Calculated properties

Compound	Symmetry	Case	Functional	Remark	Result
Hf5N4	R-3m	(10-110) surface	r²SCAN	on (1 0 −1 10), next to Hf	adsorption energy ΔE_ads of H₂O dissociated into neighboring fragments, calculated with r2SCAN -3.36 eV
BiMg₃V₁₆O₃₆	P1	-	r2SCAN+U	-	theoretical density 4.22 g/cm3; energy relative to the most stable decomposition products 72 meV atom⁻¹
Mg3HgTe4	P-43m	-	derived from HSE06, and from the study of doping limits (r2SCAN, against HSE06's band edges)	-	Fermi energy range ΔEF between the two doping limits 1.67 eV
Mg₇MnMo₁₆O₃₂	I4̄2m	-	r2SCAN+U	-	V/N 12.2 Å3/atom
Cd₂₄Zn₇RuO₃₂	Cm	-	r²SCAN	the magnetic order is undecided	largest atomic magnetic moment 2.78 μB; magnetic polarization J 0.00 T; abs((N_↑ − N_↓)/(N_↑ + N_↓)) at EF 0.00 %; min(E_non-FM) − EFM -1 meV per magnetic atom
Na2Sn2Se3	P21/c	-	r2SCAN+rVV10	-	net magnetic moment μ 0.00 μB/atom
SrPt₃ZnB	P6/mmm	-	r²SCAN	-	calculated bandgap energy 0.00 eV
Sn2Te3	Pnma	-	HSE06	-	calculated bandgap energy 0.06 eV
NbGaGe	Fdd2	(110)-oriented surface	RPBE	on (110), next to Ga and Nb	Ea(N₂(g) dissociative adsorption, RPBE) 0.61 eV; activation barrier Ea for N₂(ads) dissociation calculated with the RPBE functional 1.03 eV; RPBE energy of the N₂ dissociation transition state relative to the gas-phase molecule and clean surface 0.61 eV
BaSrSiS₄	Pnma	-	PBEsol, at the ground state's structure	-	predicted Ce³⁺ 5d level position below the host CBM 0.97 eV
KWSbO₆	Ima2	-	G0W0@r2SCAN	-	calculated fundamental band gap from G₀W₀ 5.05 eV
BaLa₈CoSi₆O₂₆	P3	-	r²SCAN	-	largest atomic magnetic moment 2.64 μB; magnetic polarization J 0.00 T; min(E_non-FM) − EFM -1 meV per magnetic atom
ordered ZnSe₀.₂S₀.₈	I4̄m2	-	HSE06	-	calculated bandgap energy 3.09 eV
G-phase Ti₆Co₇Al₁₆	-	(211)-oriented surface	r²SCAN	-	specific surface energy 2.14 J m⁻²
Cd₃GaSbTe₃	R3m	-	r2SCAN+rVV10	-	calculated minimum vertical gap between the valence and conduction bands 0.59 eV
K24Ag7SbF48	P-1	-	r²SCAN	-	V/N 17.0 Å3/atom
Dy5Se7	C2/m	-	r2SCAN+rVV10, with faces that a learned potential relaxed and DFT didn't	-	E_f (5 nm NP, from slabs relaxed by MLIP, not DFT) -2.032 eV atom⁻¹
Zr₂CdN	P6₃/mmc	V_N⁰ defect	r²SCAN	-	change in total cell magnetization due to one vacancy 0.00 μB
ordered Na₀.₈₇₅Li₀.₁₂₅SrMnH₆	Cm	-	r²SCAN	the magnetic order is undecided	net magnetic moment μ 0.17 μB/atom
Y₃Fe₂Si₃	Cmcm	-	r²SCAN	-	theoretical density 5.09 g/cm3; energy relative to the most stable decomposition products 39 meV atom⁻¹; cohesive energy per atom 5.10 eV atom⁻¹; density of states at the Fermi level 0.38 per eV per atom
YInTe₂	R3̄m	-	r2SCAN+rVV10	-	formation enthalpy -1.15 eV atom⁻¹
Y₂OsC₂	Pnma	-	r²SCAN	-	calculated bandgap energy 0.00 eV
alpha-BaCu₂Se₂	-	(210)-oriented surface	r²SCAN	-	VBM depth below vacuum 4.07 eV
Ni₂Zn₃Ge	Fd3̄m	-	r²SCAN	-	formation enthalpy -0.21 eV atom⁻¹